- Cu4YLu5 (P4mm): r²SCAN (remark: the magnetic order is undecided) magnetic moment 0.00 μB/atom
- Be4Ni5Si3 (R-3m): GGA-PBEsol magnetic moment 0.00 μB/atom
- Ca4C3H4 (C2/m): r2SCAN+rVV10 magnetic moment 0.00 μB/atom
- HgPbO2 (R-3m): r²SCAN magnetic moment 0.00 μB/atom
- CaSiBr (P-3m1): LDA magnetic moment 0.00 μB/atom
- PbS (Cmcm): GGA-PBEsol magnetic moment 0.00 μB/atom
- AuCs2F (P2_1/m): r2SCAN+rVV10 magnetic moment 0.00 μB/atom
- Tl4LiF5 (I4/m): r²SCAN magnetic moment 0.00 μB/atom
- SnKCl3 (P2_1/m): r2SCAN+rVV10 magnetic moment 0.00 μB/atom
- Li4TeO5 (I4/m): HSE magnetic moment 0.00 μB/atom
- Sr2BaBr5Cl (Pm): HSE magnetic moment 0.00 μB/atom
- Bi2TeS2 (P3m1): r²SCAN magnetic moment 0.00 μB/atom
- CeH2P2O6 (P-3m1): r2SCAN+rVV10 magnetic moment 0.00 μB/atom
- NbThN3 (R3c): r²SCAN magnetic moment 0.00 μB/atom
- Au2ThF6 (P-62m): r²SCAN magnetic moment 0.00 μB/atom
- KSn2F5 (P-1): r2SCAN+rVV10 magnetic moment 0.00 μB/atom
- Cd2OF2 (C2/c): rev-vdW-DF2 magnetic moment 0.00 μB/atom
- Pd2MgNa (P4/mmm): GGA-PBE magnetic moment 0.00 μB/atom
- β-PbO (Pbcm): r2SCAN+rVV10 magnetic moment 0.00 μB/atom
- ZrLuO3F (P2_1): r²SCAN magnetic moment 0.00 μB/atom
- NaCs2S (P4/nmm): r²SCAN magnetic moment 0.00 μB/atom
- AuNb3B4 (P-6m2): r²SCAN magnetic moment 0.00 μB/atom
- SCl2 (P-42_1m): r2SCAN+rVV10 magnetic moment 0.00 μB/atom
- CsSb4O6I (P6/mmm): rev-vdW-DF2 magnetic moment 0.00 μB/atom